The recoil ejection of HfF from the surface of rearranged form of amorphous HfO2 with F, then modified (O replaced by 2 F: 3.3 per nm²) (kick along the outward normal to the group HfF as a whole, which has 6 Hf-F bonds to the surface and whose Hf lies 1.82 Å below the highest atom, 1.19 nm² cell at 0 K, one trajectory after a recoil of 15.9 eV, the departing fragment being the kicked atoms with any ligands that hung on them, less any that have broken away) was studied in r2SCAN molecular dynamics (remark: may be off, as the trajectory didn't conserve energy well; a learned potential made the glass), where its departing fragment's kinetic energy normal to the surface at 141.75 fs equals 3.73 eV, its departing fragment's kinetic energy normal to the surface at 170.66 fs equals 3.80 eV, its departing fragment's kinetic energy normal to the surface at 194.66 fs equals 4.38 eV, its departing fragment's kinetic energy normal to the surface at 220.96 fs equals 3.18 eV and its departing fragment's kinetic energy normal to the surface at 250.65 fs equals 2.36 eV.
Within r2SCAN molecular dynamics, the recoil ejection of SiCl(OH) from the surface of α-quartz SiO2(0001), geminal silanol density 9.7 nm⁻², OH-to-Cl conversion 0.7 nm⁻² (21.83 eV recoil of SiCl(OH) as a whole along the outward surface normal, 2 Si-O bonds to the surface, Si 1.60 Å below the highest atom, 1.44 nm² cell, 0 K, single trajectory, departing fragment = kicked atoms plus any ligands still attached, minus any atoms that broke away) is found to have a departing fragment's kinetic energy normal to the surface at 91.42 fs of 1.91 eV.